Simulation summary

| crystal | space group | system | functional | result |
|---|---|---|---|---|
| N4NbTi2V | Pmmm, no. 47 | -2% biaxial strain in the (001) plane | r2SCAN | density of states within about 0.2 eV of the Fermi level 0.544 states/eV per atom; mean in-plane stress, positive in tension -12.16 GPa |
| AlAsInSb | R3m, no. 160 | - | revPBE | formation energy -0.20 eV/atom |
| CN3Ti4 | Cmmm, no. 65 | +3.6% uniaxial strain along [001] | GFN1-xTB (tight binding) | energy relative to the unstrained cell 10.76 meV/atom; uniaxial stress, positive in tension 9.402 GPa |
| hexagonal GeSb4Te7 | P-3m1, no. 164 | +0.5% uniaxial strain along [0001] | GLLB-SC | calculated smallest direct gap 0.358 eV |
| WReTe4 | P-6m2 | at 3 GPa | rev-vdW-DF2 | density of states within about 0.2 eV of the Fermi level 0.625 states/eV per atom |
| BaCaHf2O6 | I-42m, no. 121 | - | MACE-MPA-0 (machine-learned potential) | formation energy -3.50 eV/atom |
| In3PSb2 | I4/mmm, no. 139 | - | r2SCAN | formation energy -0.01 eV/atom |
| HfSnZr2O6Se2 | Fmm2 | - | PBE | electron effective mass 0.39 m_e |
| zinc-blende BeSe | F-43m, no. 216 | -3.6% uniaxial strain along [111] | rSCAN | energy relative to the unstrained cell 12.09 meV/atom; uniaxial stress, positive in tension -6.271 GPa |
| O4Pb2Sn | P4_2/mbc, no. 135 | +2.4% biaxial strain in the (100) plane, other dimensions held | PBEsol0 | calculated band gap 3.71 eV |
| Co2IrSi4Ti | Pm, no. 6 | - | PW91 | formation energy -0.39 eV/atom |
| OSSn2 | - | two-dimensional structure, +1% biaxial strain in its plane | PBEsol | mean distance to the nearest neighbour 2.260 Å; height between the outermost atoms 2.754 Å; shortest distance from S to its first shell of neighbours 2.568 Å; longest distance from S to its first shell of neighbours 2.618 Å |